Computed values

With r²SCAN, we obtain for Na on Zn's site next to S on O's site in wurtzite ZnO in P63mc (charge +1, C1 symmetry, further mode above the host's phonon bands: the 3rd highest of 3, largest on an O with 3 Zn and 1 Na as neighbours) a mode frequency (harmonic) of 602 cm-1.
With r²SCAN + one-dimensional multiphonon theory with HSE06 coupling, we obtain for a vacancy–hydrogen defect pair (V_Si–H_i) in 4H-SiC (Si(k) site, total magnetization 1 μ_B (q = -2) and 0 μ_B (q = -3)) (remark: the carrier changes its orbital on the way; such values missed their lab check badly, and real capture can be far faster) an electron capture cross-section σn at room temperature via direct multiphonon emission, defect charge q = -2 before capture of 1.4e-19 cm².
Calculations on the reaction Zn(C2H5)2(g) + NH2* → NH(ZnC2H5)* + C2H6(g) (exchange with a surface group; the two bonds swap partners) at a surface Ga atom on H-passivated GaN(0001), except at the reaction site (0.75 ML H coverage, H on an adjacent Ga, 1.05 nm² surface cell) with r²SCAN+rVV10 (remark: the surface rearranged as it relaxed) yield a d(Zn-N) of the new bond, product of 1.83 angstrom.
With HSE06, we obtain for a silicon–hydrogen defect pair (Si_Al–H_i) in alpha-Al2O3 in R-3c, no. 167 (net spin moment: 0 μB for charge +2, 1 μB for charge +1) (remark: it has rearranged away from the named sites; one charge is never the lowest (negative U); the pair isn't bound at some charges; one vibration describes it poorly; from an extrapolated curve; such values missed their lab check) a HR factor, q = +1, starting at the q = +2 geometry of 56.
With B3LYP-D4/C-PCM with no outer waters, we obtain for aqueous [Y(SO4)(OH)(H2O)6] (dodecahedral, singlet, ligand bound by 1 sulfuryl O; ligand, in any protonation state: sulfate) a highest vibrational wavenumber in the harmonic approximation of 3840 cm-1.
With BEEF-vdW on rev-vdW-DF2 geometries, we obtain for an ordered monolayer of the carboxylic acid C12H25NO2 (R-COOH → RCOO* + H*, R = 11-aminoundecyl, H* on a surface anion) on clean rutile TiO2 (110) surface (packing density 3.49 molecules/nm², 2 per supercell) (remark: this kind of calculation missed its lab check; sensitive to the slab's thickness; such changes were mostly too negative; protons moved, so the layer isn't quite the equation's product) a work function shift ΔΦ on coating (vacuum-level step, excluding band bending) of -2.39 eV.
With r²SCAN + Landauer transport, we obtain for Ag at the Σ13 (510) symmetric tilt boundary with a [001] tilt axis in bcc molybdenum (occupying Mo lattice sites, 1.32 solutes per nm²) (remark: this method missed its lab check on pure metals' clean boundaries; may not be converged) an excess specific resistance relative to the clean boundary of 0.215 fΩ m², a specific resistance (resistance × area) of 0.803 fΩ m², a mean probability of electron backscattering at the interface of 49.8 % and an areal Landauer conductance of 0.6195 ×10¹⁵ S/m².
With PBEsol, we obtain for a single Ti adatom at a close-packed step of Au(100) (remark: the same calculation in r2SCAN+rVV10 missed its lab check on barriers; the adatom is metastable, as it's lower once it enters or rearranges the surface) an Ed for hopping along the lower side of the step edge of 0.643 eV.